Calculated properties

formula  system  functional  remark  C_Q(¹⁷O) [MHz]
low-density amorphous InGaZnO₄ (5.24 g/cm³)  O atom (bonded to 3 In; 2.66 Å from the defect) at interstitial H (charge +1; as a hydroxyl; nearest metals In at 2.6 Å, In at 2.7 Å, In at 2.7 Å, Zn at 2.7 Å and Zn at 3.6 Å)  LAK on r2SCAN geometries  such values missed their lab check; a learned potential made the glass  -4.44